DFT results

We ran GGA-PBEsol on Ta2ZrV2N5 [P3m1] (remark: without LO-TO splitting) and found that its highest zone-center phonon is 645 cm⁻¹.

We ran HSE06+D3(BJ) on GaInO3 [Cmc2_1] (-0.75% uniaxial strain along [100]) and found that its lowest optical phonon at the zone centre (negative if imaginary) is 71.98 cm⁻¹.

When Ba2TlInBr5Cl [P1] is calculated with DFT-LDA (remark: doubtful: it includes the strain energy of another functional's geometry), the formation energy is -1.79 eV per atom.

When ordered Ga0.25Al0.75Sb0.25As0.75 [R3m] (-1.2% uniaxial strain along [1-100]) is calculated with r²SCAN, the energy relative to the unstrained cell is 1.219 meV/atom and the uniaxial stress, positive in tension is -1.334 GPa.

When TiZrWN3 [P-6] (on the lattice of TiNbWN3) is calculated with r²SCAN, the density of states within about 0.2 eV of the Fermi level is 0.481 states/eV per atom, the Drude plasma energy (mean over directions) is 3.491 eV, the Drude plasma energy (in the basal plane) is 3.646 eV, the Drude plasma energy (along c) is 3.160 eV, the resistivity times mean free path, ρλ (mean over directions) is 14.59 10⁻¹⁶ Ω m² and the resistivity times mean free path, ρλ (in the basal plane) is 13.65 10⁻¹⁶ Ω m².

We ran r²SCAN on Al4In3Sb7 [R3m] and found that its hole mass (harmonic mean over directions) is 0.141 m_e.

We ran WC on ordered Sc0.25Ga0.25Al0.5N [P3m1] (at 3 GPa) and found that its calculated smallest direct gap is 3.139 eV.

We ran HSE06+BSE on vacancy-ordered double perovskite cesium hafnium iodide and found that its binding energy of the lowest direct exciton is 1.158 eV and its energy of the lowest bright exciton is 2.452 eV.